Formula & Symmetry & Case & Method & Remark & Result \\
\hline
Pd3Zn2Al & Cmmm & - & SOGGA & - & heat of formation -0.68 eV per atom \\
tetragonal RuPt & P4/mmm, #123 & strained +3.6% in shear between [100] and [001] & vdW-DF3-opt2 & without LO-TO splitting & highest-frequency Γ mode without LO–TO splitting 217 cm⁻¹ \\